Relaxed structures from a DFT study of randomly placed Sb atoms on Ru sites in Ru (P63/mmc); 3.1 per 100 lattice sites

They can include metastable forms, forms that only their symmetry keeps from distorting, and reference structures, such as a clean host or a free molecule. Many lattices were held, and may come from another functional. Learned potentials proposed many of the starting structures, and made any amorphous part.

A periodic cell (186 Ru and 6 Sb atoms), relaxed in PBEsol with the lattice free:
192
Lattice="5.3917 -9.3447 -8.5413 10.7807 0.0043 8.5349 -5.3911 -9.3351 8.5311" pbc="T T T"
Ru 5.345 -10.912 -5.424
Ru 4.042 -8.565 -5.352
Ru 6.749 -8.533 -5.417
Sb 6.731 -10.216 -3.294
Ru 5.361 -7.755 -3.257
Ru 2.694 -12.455 -3.214
Ru 5.353 -12.539 -3.202
Ru 3.978 -10.115 -3.208
Ru 9.469 -10.078 -3.151
Ru 2.706 -7.783 -3.239
Ru 8.122 -7.735 -3.237
Ru 4.054 -5.464 -3.243
Ru 2.696 -15.558 -1.087
Ru 1.345 -13.238 -1.074
Ru 6.734 -13.228 -1.062
Ru 2.691 -10.908 -1.068
Ru 10.778 -10.891 -1.056
Ru 1.388 -8.576 -1.141
Ru 3.983 -8.569 -1.079
Ru 12.124 -8.533 -1.052
Ru 2.739 -6.28 -1.081
Ru 5.367 -6.156 -1.077
Ru 8.124 -6.138 -1.064
Sb 1.347 -3.892 -1.083
Ru 4.104 -3.911 -1.111
Ru 4.045 -13.228 -1.047
Ru 5.35 -10.935 -1.025
Ru 8.123 -10.936 -1.003
Ru 9.495 -8.563 -1.048
Sb 6.747 -8.467 -0.949
Ru -0.008 -17.111 1.04
Ru 2.707 -17.108 1.031
Ru 0.005 -12.457 1.049
Ru 5.395 -3.138 0.992
Ru 1.352 -14.786 1.062
Ru 4.043 -14.789 1.055
Ru 6.739 -14.787 1.065
Ru 5.389 -12.464 1.089
Ru 8.087 -12.467 1.091
Ru 2.691 -12.447 1.065
Ru 10.765 -12.45 1.088
Ru 1.369 -10.179 1.066
Ru 6.738 -10.16 1.146
Ru 4.043 -10.12 1.075
Ru 9.44 -10.117 1.077
Ru 12.118 -10.11 1.079
Ru 14.812 -10.095 1.059
Sb -0.004 -7.796 1.075
Ru 2.747 -7.788 1.089
Ru 10.79 -7.788 1.079
Ru 13.485 -7.775 1.054
Ru 4.038 -5.452 1.07
Ru 6.752 -5.465 1.052
Ru 1.395 -5.439 1.123
Ru 9.446 -5.449 1.051
Ru -0.038 -3.122 1.119
Ru 2.723 -3.118 1.1
Ru 1.344 -0.769 1.065
Ru 5.337 -7.762 1.163
Ru 8.142 -7.75 1.16
Ru 6.756 -3.966 3.131
Ru 9.462 -3.905 3.111
Ru 2.692 -1.584 3.127
Ru 4.027 -17.831 3.182
Ru -0.001 -15.552 3.161
Ru 2.699 -15.561 3.166
Ru 5.394 -15.552 3.195
Ru 8.083 -15.569 3.196
Ru -1.336 -13.231 3.169
Ru 1.353 -13.229 3.185
Ru 4.044 -13.23 3.194
Ru 6.74 -13.226 3.191
Ru 9.433 -13.234 3.208
Ru 12.121 -13.23 3.211
Ru 0.002 -10.898 3.204
Ru 2.698 -10.9 3.205
Ru 5.38 -10.905 3.219
Ru 8.099 -10.904 3.221
Ru 10.778 -10.894 3.198
Ru 13.466 -10.895 3.188
Ru 4.034 -8.579 3.236
Ru 6.739 -8.567 3.196
Ru 9.453 -8.577 3.222
Ru 12.134 -8.566 3.194
Ru 2.708 -6.23 3.224
Ru 5.388 -6.218 3.221
Ru 8.082 -6.208 3.22
Ru 10.781 -6.24 3.17
Ru 13.484 -6.227 3.175
Ru -1.374 -3.9 3.215
Ru 1.347 -3.891 3.188
Ru 4.018 -3.946 3.208
Sb 5.401 -1.553 3.183
Ru -1.381 -8.574 3.256
Ru 1.371 -8.582 3.271
Ru -0.01 -6.201 3.281
Ru 12.124 -5.476 5.242
Ru 5.403 -17.118 5.32
Ru 8.095 -17.106 5.333
Ru 1.35 -14.789 5.304
Ru 4.038 -14.78 5.307
Ru 6.746 -14.774 5.327
Ru 9.434 -14.777 5.327
Ru 12.128 -14.787 5.331
Ru 8.087 -12.456 5.332
Ru 10.776 -12.451 5.335
Ru -2.672 -12.432 5.258
Ru 0.009 -12.444 5.297
Ru 2.703 -12.448 5.334
Ru 5.39 -12.449 5.327
Ru -1.342 -10.124 5.321
Ru 1.348 -10.131 5.341
Ru 4.049 -10.125 5.325
Ru 6.732 -10.126 5.331
Ru 9.431 -10.137 5.322
Ru 12.136 -10.138 5.322
Ru -2.706 -7.765 5.334
Ru -0.007 -7.786 5.33
Ru 5.389 -7.778 5.341
Ru 8.077 -7.788 5.313
Ru 10.779 -7.78 5.336
Ru 6.717 -5.513 5.343
Ru 9.449 -5.504 5.313
Ru 2.725 -3.201 5.342
Sb 8.082 -3.105 5.326
Ru 10.816 -3.071 5.261
Ru 2.7 -7.788 5.356
Ru -1.364 -5.437 5.353
Ru 1.349 -5.449 5.363
Ru 4.04 -5.448 5.353
Ru 5.321 -3.132 5.414
Ru 6.721 -0.698 5.409
Ru 5.389 -15.558 7.45
Ru 1.345 -13.225 7.435
Ru 4.05 -13.226 7.448
Ru 2.714 -10.893 7.445
Ru -2.683 -10.833 7.434
Ru -1.352 -8.553 7.446
Ru 6.726 -8.564 7.446
Ru 9.403 -8.574 7.398
Ru 1.348 -8.542 7.447
Ru 10.73 -6.243 7.422
Ru 9.444 -17.895 7.468
Ru 8.093 -15.552 7.453
Ru 10.78 -15.551 7.451
Ru 6.744 -13.227 7.464
Ru 9.434 -13.227 7.452
Ru -0.005 -10.891 7.461
Ru 5.395 -10.89 7.466
Ru 8.085 -10.899 7.452
Ru 10.774 -10.902 7.455
Ru 4.043 -8.558 7.469
Ru -4.048 -8.548 7.463
Ru -0.004 -6.225 7.478
Ru 2.694 -6.229 7.478
Ru 5.379 -6.235 7.488
Ru 8.079 -6.231 7.472
Ru 4.021 -3.891 7.514
Ru 6.716 -3.918 7.55
Ru 9.383 -3.921 7.508
Ru 8.095 -1.518 7.539
Ru 10.756 -1.487 7.464
Ru -1.363 -10.086 9.516
Ru 1.373 -10.088 9.52
Ru 6.744 -14.784 9.58
Ru 9.428 -14.784 9.583
Ru 2.702 -12.449 9.588
Ru 5.404 -12.441 9.565
Ru 8.092 -12.438 9.584
Ru 9.413 -10.173 9.582
Ru 4.053 -10.105 9.566
Ru 6.748 -10.112 9.602
Ru 0 -7.769 9.575
Ru 2.696 -7.767 9.589
Ru 5.398 -7.782 9.603
Ru 8.016 -7.77 9.602
Ru 6.728 -5.456 9.629
Ru 4.036 -5.446 9.615
Ru 9.378 -5.41 9.62
Ru 8.081 -3.113 9.601
Ru 6.754 -13.226 11.715
Ru 2.768 -10.862 11.654
Ru 5.386 -10.871 11.703
Ru 8.09 -10.887 11.71
Ru 6.736 -8.553 11.73
Ru 1.373 -8.487 11.721
Ru 4.04 -8.542 11.716
Ru 5.39 -6.215 11.745
Ru 8.075 -6.224 11.741
Ru 4.084 -10.052 13.85
Ru 6.735 -10.103 13.854
Ru 5.382 -7.775 13.858

A periodic cell (186 Ru and 6 Sb atoms), relaxed in PBEsol with the lattice free:
192
Lattice="-8.0879 9.3392 -4.2742 -2.7007 4.6558 12.8014 10.7854 9.335 -0.0122" pbc="T T T"
Ru -6.741 8.55 -3.21
Ru -5.39 10.884 -3.199
Ru -2.696 10.892 -3.215
Ru -4.012 13.132 -3.195
Ru -1.357 13.233 -3.202
Ru -0.006 15.532 -3.223
Ru 2.696 15.569 -3.218
Ru 1.365 17.895 -3.236
Ru 0.026 17.098 -1.157
Ru -1.358 5.445 -1.08
Ru 1.304 5.399 -1.088
Ru -4.038 5.453 -1.105
Ru -5.392 7.777 -1.068
Ru -2.689 7.787 -1.096
Ru -0.094 7.763 -1.068
Sb 2.587 7.83 -1.083
Ru -6.738 10.121 -1.09
Ru -4.051 10.118 -1.086
Ru -1.347 10.106 -1.077
Ru 6.754 10.112 -1.093
Ru 1.309 10.205 -1.086
Ru 4.047 10.16 -1.087
Ru -5.393 12.434 -1.058
Ru -2.69 12.436 -1.059
Ru -0.014 12.446 -1.081
Ru 2.682 12.446 -1.091
Ru 5.395 12.446 -1.07
Ru 8.105 12.443 -1.112
Ru -1.341 14.773 -1.067
Ru 1.353 14.782 -1.098
Ru 4.036 14.795 -1.12
Ru 2.695 17.108 -1.114
Ru 5.457 6.215 1.049
Ru -6.781 8.564 0.987
Ru -4.025 8.571 0.992
Ru 2.684 10.874 1.043
Ru 5.381 10.853 0.987
Ru 8.101 10.889 1.032
Ru 1.334 13.235 1.048
Ru 4.013 13.242 0.971
Ru 6.771 13.238 0.971
Ru 0.021 15.497 1.045
Ru 5.395 15.52 0.977
Ru 2.689 15.563 1.028
Ru 1.396 17.905 1.032
Ru -0.008 1.554 1.057
Ru 1.321 3.793 1.082
Ru -1.339 3.885 1.058
Ru -2.692 6.221 1.051
Ru -0.07 6.232 1.07
Ru -1.359 8.556 1.071
Ru 1.275 8.601 1.123
Ru 4.058 8.568 1.069
Ru 6.75 8.556 1.072
Ru -8.091 10.888 1.056
Ru -5.39 10.887 1.063
Ru -2.705 10.888 1.052
Ru -0.005 10.888 1.068
Ru -6.742 13.202 1.09
Ru -4.044 13.207 1.09
Ru -1.35 13.225 1.06
Ru -2.706 15.503 1.089
Sb -1.354 17.888 1.064
Sb 2.691 6.091 1.205
Ru 5.364 7.761 3.142
Ru 6.794 10.096 3.128
Ru -0.01 3.096 3.212
Ru -1.351 5.447 3.214
Ru -3.984 5.455 3.2
Sb -5.391 7.789 3.188
Ru -2.638 7.76 3.208
Ru -0.023 7.769 3.218
Ru -1.364 10.106 3.191
Ru 1.339 10.127 3.215
Ru 3.995 10.065 3.201
Ru 9.437 10.109 3.177
Ru -6.761 10.173 3.201
Ru -4.026 10.171 3.196
Ru -8.086 12.434 3.214
Ru -5.397 12.439 3.194
Ru -2.699 12.431 3.198
Ru 2.632 12.435 3.174
Sb 5.401 12.445 3.164
Ru 8.154 12.44 3.175
Ru 0.004 12.455 3.194
Ru -4.047 14.776 3.208
Ru -1.358 14.774 3.197
Ru 1.349 14.773 3.187
Ru 3.985 14.795 3.178
Ru 0.033 17.112 3.246
Ru 2.638 17.102 3.185
Ru 1.358 19.446 3.186
Ru 1.297 5.399 3.308
Ru 4.09 5.391 3.296
Ru 2.689 7.807 3.264
Ru -2.726 17.086 3.256
Ru 2.69 6.214 5.337
Ru -1.347 8.551 5.342
Ru -8.094 10.895 5.338
Ru -5.391 10.891 5.334
Ru -2.697 10.891 5.34
Ru -0.011 10.878 5.315
Ru 2.688 10.862 5.3
Ru 8.138 10.932 5.327
Ru -9.432 13.228 5.339
Ru -6.741 13.223 5.332
Ru -4.056 13.219 5.328
Ru -1.361 13.232 5.302
Ru 1.342 13.221 5.328
Ru -5.394 15.545 5.318
Ru -2.703 15.543 5.343
Ru -0.023 15.559 5.307
Ru 2.708 15.574 5.298
Ru -4.055 17.893 5.346
Ru -1.352 17.889 5.312
Ru 1.35 17.905 5.331
Ru 0.018 20.23 5.33
Ru -1.35 3.879 5.36
Ru -2.692 6.229 5.35
Ru -0.021 6.224 5.369
Ru -4.016 8.573 5.399
Ru 1.343 8.552 5.35
Ru 3.984 8.551 5.354
Ru 5.344 10.896 5.377
Ru 4.04 13.239 5.365
Ru 6.779 13.23 5.39
Ru 5.39 15.53 5.385
Ru 4.023 17.912 5.376
Ru -1.358 10.108 7.444
Ru -2.713 12.436 7.432
Ru -0.038 12.424 7.379
Ru 2.741 12.404 7.375
Ru 5.404 12.446 7.441
Ru -1.351 14.787 7.429
Ru 1.353 14.846 7.351
Ru -2.697 17.108 7.45
Ru -0.008 17.118 7.435
Ru 1.345 19.449 7.441
Ru 0.01 21.777 7.445
Ru -1.349 5.447 7.48
Ru 1.34 5.441 7.478
Ru -5.39 7.779 7.451
Ru -2.69 7.771 7.484
Ru -0.003 7.771 7.48
Ru 2.687 7.766 7.474
Ru -6.739 10.129 7.468
Ru -4.045 10.122 7.477
Ru 1.348 10.11 7.457
Ru 4.042 10.095 7.472
Ru 6.743 10.14 7.54
Ru -8.089 12.447 7.475
Ru -5.403 12.441 7.452
Ru 8.107 12.444 7.485
Ru -6.738 14.767 7.457
Ru -4.052 14.773 7.456
Ru 4.037 14.789 7.459
Ru 6.76 14.782 7.485
Ru -5.402 17.105 7.451
Ru 2.696 17.123 7.459
Ru -1.34 19.45 7.453
Sb 1.447 13.281 9.446
Ru -1.424 13.257 9.521
Ru -2.688 6.218 9.603
Ru -0.003 6.211 9.613
Ru 1.345 8.536 9.588
Ru -4.043 8.552 9.596
Ru -1.345 8.553 9.583
Ru -0.005 10.84 9.552
Ru 2.721 10.819 9.585
Ru -8.09 10.889 9.594
Ru -5.401 10.89 9.585
Ru -2.692 10.891 9.595
Ru 5.379 10.894 9.603
Ru -6.745 13.21 9.591
Ru -4.043 13.216 9.569
Ru 4.137 13.233 9.589
Ru 6.741 13.213 9.599
Ru -2.71 15.556 9.574
Ru -0.053 15.611 9.575
Ru 2.755 15.628 9.564
Ru 5.398 15.556 9.583
Ru -1.34 17.882 9.568
Ru 1.338 17.882 9.582
Ru 4.044 17.893 9.575
Ru -1.352 5.433 11.733
Ru -2.694 7.765 11.721
Ru -0.003 7.767 11.735
Ru 1.39 10.059 11.693
Ru 4.058 10.094 11.73
Ru 5.389 12.434 11.728
Ru 6.744 14.769 11.735
Ru 2.757 12.414 11.753

A periodic cell (186 Ru and 6 Sb atoms), relaxed in PBEsol with the lattice free:
192
Lattice="1.3461 -2.3388 12.8013 -12.132 -7.0027 0.0044 6.7408 -11.6698 -4.2636" pbc="T T T"
Ru 2.668 -12.427 -3.273
Ru 5.421 -12.444 -3.254
Ru -5.382 -17.107 -3.22
Ru -2.687 -17.107 -3.184
Ru -4.036 -14.769 -3.18
Ru -1.366 -14.775 -3.205
Ru 1.349 -14.791 -3.196
Ru -0.018 -12.439 -3.235
Ru 4.038 -10.099 -3.182
Ru -1.303 -8.572 -1.163
Ru -2.689 -6.167 -1.161
Ru -4.037 -17.895 -1.069
Ru -5.389 -15.555 -1.067
Ru -0.029 -15.59 -1.123
Ru -2.704 -15.547 -1.075
Ru -6.738 -13.216 -1.066
Ru -4.045 -13.22 -1.061
Ru -1.349 -13.216 -1.073
Ru 1.267 -13.201 -1.139
Sb 4.04 -13.232 -1.082
Ru -8.084 -10.896 -1.058
Ru -5.395 -10.894 -1.074
Ru -2.705 -10.881 -1.077
Ru -0.016 -10.89 -1.085
Ru 2.637 -10.838 -1.139
Ru 5.449 -10.834 -1.117
Ru -6.751 -8.562 -1.082
Ru -4.073 -8.577 -1.136
Ru 1.358 -8.556 -1.084
Ru 4.056 -8.52 -1.129
Ru 0.008 -6.217 -1.088
Ru 2.696 -6.209 -1.075
Ru 1.352 -3.885 -1.065
Ru -4.057 -10.158 1.038
Ru -5.451 -7.768 1.029
Sb -2.62 -7.729 0.958
Ru -6.748 -5.453 1.042
Ru -4.088 -5.411 1.035
Ru -1.281 -5.379 1.042
Ru -2.689 -3.148 0.989
Ru -5.333 -17.089 1.051
Ru -2.692 -17.109 1.06
Ru -4.033 -14.783 1.077
Ru -1.406 -14.771 1.069
Sb 1.344 -14.789 1.087
Ru -6.697 -14.732 1.075
Ru -8.087 -12.458 1.069
Ru 2.689 -12.45 1.13
Ru 5.443 -12.504 1.119
Ru -5.403 -12.444 1.066
Ru -2.697 -12.447 1.063
Ru -0.051 -12.391 1.069
Ru -1.32 -10.179 1.075
Ru -9.434 -10.109 1.065
Ru -6.739 -10.11 1.066
Ru 1.279 -10.095 1.071
Sb 4.047 -10.114 1.087
Ru -10.771 -7.794 1.086
Ru -8.083 -7.789 1.054
Ru 0.081 -7.757 1.058
Ru 2.661 -7.729 1.065
Ru 1.364 -5.452 1.066
Ru 0.005 -3.105 1.053
Ru -4.064 -3.957 3.15
Ru -4.039 -17.862 3.152
Ru -1.348 -17.901 3.22
Ru -5.396 -15.559 3.209
Ru -2.697 -15.561 3.206
Ru 6.731 -13.25 3.17
Ru -6.739 -13.225 3.215
Ru -4.045 -13.226 3.214
Ru -1.362 -13.224 3.218
Ru 4.047 -13.23 3.199
Ru -5.447 -10.961 3.214
Ru -8.09 -10.906 3.2
Ru -2.662 -10.945 3.214
Ru -0.009 -10.896 3.228
Ru -9.442 -8.561 3.205
Ru -6.825 -8.582 3.207
Ru -1.298 -8.582 3.245
Ru 1.345 -8.555 3.223
Ru -8.082 -6.235 3.202
Ru -5.418 -6.166 3.191
Ru -2.682 -6.184 3.229
Ru -0.007 -6.226 3.202
Ru 2.701 -6.23 3.211
Ru -1.301 -3.951 3.207
Ru 1.353 -3.889 3.208
Ru 0.065 -1.572 3.189
Ru -0.033 -15.583 3.275
Ru 2.716 -15.588 3.277
Ru 1.335 -13.203 3.288
Ru 2.669 -10.908 3.285
Ru 5.422 -10.904 3.269
Sb -4.127 -8.613 3.317
Ru 4.047 -8.522 3.264
Sb -4.033 -19.45 5.346
Ru -2.656 -17.067 5.35
Ru -4.051 -14.792 5.344
Ru 1.337 -14.785 5.329
Ru 4.057 -14.78 5.347
Ru -8.09 -12.458 5.339
Ru -2.693 -12.456 5.349
Ru -9.43 -10.136 5.326
Ru -6.745 -10.129 5.347
Ru 4.043 -10.112 5.327
Ru -8.085 -7.774 5.338
Ru 1.354 -5.455 5.333
Ru 0.001 -3.116 5.324
Ru -5.422 -17.067 5.361
Ru -0.005 -17.128 5.361
Ru -6.727 -14.789 5.357
Ru -1.366 -14.788 5.357
Ru -5.402 -12.458 5.354
Ru 2.708 -12.46 5.359
Ru -0.019 -12.447 5.36
Ru 5.327 -12.45 5.362
Ru -4.053 -10.187 5.43
Ru -1.357 -10.125 5.364
Ru 1.331 -10.11 5.357
Ru -10.78 -7.789 5.36
Ru -5.446 -7.77 5.432
Ru -2.666 -7.76 5.408
Ru 0.019 -7.786 5.352
Ru 2.691 -7.777 5.352
Ru -6.77 -5.509 5.351
Ru -4.029 -5.516 5.361
Ru -1.335 -5.458 5.354
Ru -2.615 -3.146 5.405
Ru -9.407 -8.592 7.413
Ru 0.007 -6.231 7.449
Ru -4.046 -17.858 7.544
Ru -1.352 -17.897 7.484
Ru -5.398 -15.552 7.478
Ru -2.698 -15.554 7.49
Ru -0.007 -15.564 7.479
Ru 2.679 -15.567 7.454
Ru -6.743 -13.233 7.482
Ru -4.049 -13.234 7.473
Ru -1.35 -13.233 7.471
Ru 1.341 -13.23 7.462
Ru 4.034 -13.215 7.454
Ru 6.714 -13.23 7.519
Ru -8.085 -10.906 7.465
Ru -5.41 -10.911 7.495
Ru -2.684 -10.909 7.496
Ru -0.005 -10.893 7.478
Ru 2.699 -10.892 7.474
Ru 5.389 -10.898 7.48
Ru -6.75 -8.572 7.488
Ru -4.043 -8.567 7.475
Ru -1.335 -8.572 7.48
Ru 1.356 -8.562 7.47
Ru 4.044 -8.554 7.468
Ru -5.397 -6.218 7.499
Ru -2.695 -6.225 7.488
Ru 2.698 -6.228 7.47
Ru -1.335 -3.911 7.501
Ru 1.355 -3.905 7.458
Ru -5.394 -17.103 9.611
Ru -6.741 -14.784 9.615
Ru -4.047 -14.785 9.602
Ru -1.355 -14.782 9.612
Ru -5.392 -12.462 9.621
Ru -2.702 -12.466 9.595
Ru -0.008 -12.465 9.579
Ru -8.087 -12.446 9.607
Ru 2.676 -12.441 9.583
Ru -9.412 -10.184 9.606
Ru -6.751 -10.119 9.598
Ru -4.054 -10.118 9.589
Ru -1.352 -10.116 9.601
Ru 1.365 -10.103 9.584
Ru 4.039 -10.105 9.572
Ru -8.03 -7.777 9.612
Ru -5.401 -7.786 9.602
Ru -2.711 -7.781 9.574
Ru 0.016 -7.777 9.579
Ru 2.696 -7.786 9.6
Ru -4.045 -5.467 9.625
Ru -1.345 -5.445 9.604
Ru 1.351 -5.45 9.6
Ru -0.018 -3.183 9.598
Ru -8.088 -10.901 11.74
Ru -6.739 -8.565 11.745
Ru -4.044 -8.56 11.718
Ru -5.392 -6.222 11.735
Ru -2.714 -6.234 11.716
Ru 0.022 -6.221 11.705
Ru 1.366 -3.898 11.722
Ru -9.401 -8.582 11.801
Ru -1.349 -3.897 11.755
